First-principles data

| Formula | Symmetry | System | Functional | Result |
|---|---|---|---|---|
| TiCuInCl6 | #149 | -0.75% (0001) biaxial strain | PBEsol | E_strained − E_unstrained 0.375 meV/atom; mean in-plane stress σ∥ (positive = tensile) -0.283 GPa |
| HfOSe | #129 | under biaxial strain of -2.25% in the (110) plane, other dimensions fixed | r2SCAN | E_strained − E_unstrained 17.72 meV/atom; mean in-plane stress σ∥ (positive = tensile) -9.023 GPa |
| AgBa2SbO6 | #87 | +1.2% uniaxial strain parallel to [001] | PBEsol | E_strained − E_unstrained 0.481 meV/atom; uniaxial stress (tension positive) 0.888 GPa |
| Mo3S4 | R-3 | -2.25% uniaxial strain along [1-100] | CHGNet 0.3.0 (machine-learned potential) | E_strained − E_unstrained 0.766 meV/atom; uniaxial stress (tension positive) -0.488 GPa |